r2SCAN run on lanthanum ditelluride (space group No. 14) finished: mass per unit volume = 6.69 g/cm³, ΔE vs. competing phases = -21 meV/atom, cohesive energy Ec = 4.45 eV atom⁻¹, DOS at EF = 0.05 per eV per atom; vs expt.: LaTe2 (Fe2As structure, P4/nmm): density 6.82 g/cm³
r²SCAN, of the electrons alone, at long wavelengths run on ZnAu(CN)3 (space group No. 39) finished: index of refraction = 1.678, Δn = 0.155
r²SCAN+rVV10 run on HgI4 (space group No. 15) finished: minimum plasma frequency over polarization directions = 0.01 eV, fraction of incident solar radiation absorbed by a flat surface = 56 %, Q_LSP (−ε′/ε″) at 633 nm = 0.00, reflectance at 633 nm = 36 %, visible light transmittance of a film 10 nm thick = 84 %, reflectance contrast between polarisations at 633 nm = 73 points
a symmetry test for piezoelectricity run on Al(HF2)F2 (space group No. 66) finished: largest shear component of the piezoelectric tensor dij = 0.0 pC/N